{"formula": "PaOBr", "sg": "R-3m, no. 166", "xc": "r2SCAN+rVV10", "distance to the next valence band of its spin [eV]": 0.00}